Computed values

[HSE06+BSE] Fr2HfF6 (P-3m1, no. 164): binding energy of the lowest zero-momentum exciton = 2.729 eV, lowest optically allowed excitonic transition energy = 6.511 eV, RI at 589 nm (incl. excitons) = 1.572
[HSE06+BSE] YTaO4 (Cmc21, no. 36), -3% uniaxial strain parallel to [001]: binding energy of the lowest zero-momentum exciton = 0.556 eV, lowest optically allowed excitonic transition energy = 4.768 eV, RI at 589 nm (incl. excitons) = 2.222
[HSE06+BSE] KMg2F5 (Immm, no. 71), with the lattice vectors of KCd2F5: binding energy of the lowest zero-momentum exciton = 1.754 eV, lowest optically allowed excitonic transition energy = 5.696 eV, RI at 589 nm (incl. excitons) = 1.429
[HSE06+BSE] CsScZnF6 (P312, no. 149): binding energy of the lowest zero-momentum exciton = 2.497 eV, lowest optically allowed excitonic transition energy = 5.374 eV, RI at 589 nm (incl. excitons) = 1.508
[HSE06+BSE] Ga2Ti2O7 (C2/m, no. 12): binding energy of the lowest zero-momentum exciton = 0.926 eV, lowest optically allowed excitonic transition energy = 3.987 eV, RI at 589 nm (incl. excitons) = 2.133
[HSE06+BSE] AgTaO3 (C2/m, no. 12), under 1.5 GPa pressure: binding energy of the lowest zero-momentum exciton = 0.572 eV, RI at 589 nm (incl. excitons) = 2.268
[HSE06+BSE] Na2SrBe2F8 (R-3m, no. 166): binding energy of the lowest zero-momentum exciton = 1.714 eV, lowest optically allowed excitonic transition energy = 7.650 eV, RI at 589 nm (incl. excitons) = 1.452
[HSE06+BSE] LiFeHfZrO6 (R3): binding energy of the lowest zero-momentum exciton = 1.017 eV, lowest optically allowed excitonic transition energy = 3.715 eV, RI at 589 nm (incl. excitons) = 2.127